Formula, Symmetry, System, Method, Remark, Result, experiment
rhombohedral Au, No. 166, -, GAM, -, average DOS within approximately ±0.2 eV of the Fermi level 0.290 states/eV per atom; avg. Fermi velocity vF 13.28 10⁵ m/s; unscreened plasma energy averaged over polarisation directions 8.658 eV; in-plane Drude plasma frequency 8.710 eV; Drude plasma frequency for light polarized along c 8.553 eV; mean ρ0 × λ over crystal directions 8.952 10⁻¹⁶ Ω m², "Au (Fm-3m): plasma energy 8.7 eV, plasma energy 9 eV, plasma energy 9.1 eV (Drude plasma energy)"
tetragonal TiRhIr₂Al₈, No. 123, -, DFT (PBEsol), -, incompressibility 124 GPa, -
trigonal BaVZnF₆, No. 149, -, r2SCAN meta-GGA, -, formation energy from the elements -3.26 eV per atom, -
rhombohedral CuMn₂SnO₆, No. 146, -, r2SCAN meta-GGA, -, calculated energy band gap 0.00 eV, -
tetragonal ordered Ga₀.₂₅In₀.₅Al₀.₂₅N, No. 82, -, mTASK, -, calculated energy band gap 1.87 eV, -
orthorhombic VRuRhPt, No. 47, -, optB88-vdW, -, average DOS within approximately ±0.2 eV of the Fermi level 0.632 states/eV per atom; avg. Fermi velocity vF 4.556 10⁵ m/s, -
hexagonal TaSi, No. 187, -, HSE06 hybrid DFT, -, cell volume per atom 15.8 A^3/atom, -
rhombohedral NaAlSnPbO₆, No. 146, -, DFT (PBEsol), doubtful, static relative permittivity 12.9, -
triclinic Cu₂GaAlOSe₃, No. 1, on the lattice of Cu2InAlOSe3, DFT (PBEsol), without LO-TO splitting, top zone-centre optical mode 700 cm^-1, -
tetragonal CaZrIr₂, No. 123, -, r2SCAN+rVV10, -, calculated energy band gap 0.00 eV, -
tetragonal ScNb₂Mn₃, No. 123, -, HSE06 hybrid DFT, -, formation energy from the elements 0.14 eV per atom, -
MgCdO2, Pmmn, -, PBEsol on HSE06 bands + spin-orbit coupling, -, one-third of the trace of the electron mobility tensor at 300 K 173.1 cm²/(V s), -